Calculated properties

## Ga4P2AsSb (I-42m)
revM11 results
computed bandgap energy: 5.36 eV

## ZrTiPd (Cmcm)
optB88-vdW results
computed bandgap energy: 0.00 eV

## BaPdO3 (#12)
PBEsol results
computed bandgap energy: 1.44 eV

## K2PdS2 (Cmc21)
revPBE0 results
computed bandgap energy: 3.04 eV

## ZnAl2SiN4 (#121), keeping the ZnAl2GeN4 lattice
DD-RSH-CAM results
computed bandgap energy: 5.36 eV

## SrCa3Ag6Ga2 (#160)
optB88-vdW results
computed bandgap energy: 0.00 eV

## NaBiTe2 (#166)
TPSS results
computed bandgap energy: 1.15 eV

## Ti4MoCu3 (#123)
HSE06 results
computed bandgap energy: 0.00 eV

## ZrAl2 (P6/mmm)
HISS results
computed bandgap energy: 0.00 eV
experimental value: ZrAl2 (P63/mmc): band gap 0 eV (a metal, no gap)

## CdPbSSe (P3m1), on the lattice of CdHgSSe
AK13 results
computed bandgap energy: 1.54 eV

## Ti3Mo5 (#229)
HSE06 results
computed bandgap energy: 0.00 eV

## Ga4Al2BSb7 (#160)
HSE06 results
computed bandgap energy: 0.00 eV

## arsenopyrite-type RuSbS
DD-r2SCANH results
computed bandgap energy: 1.34 eV

## In2Se5 (#87)
DD-RSH-CAM results
computed bandgap energy: 2.15 eV

## HgZn7S6Se2 (#156)
DD-RSH-CAM results
computed bandgap energy: 2.58 eV

## RuCoPbO6 (P312)
HSEsol results
remark: doubtful
computed bandgap energy: 1.03 eV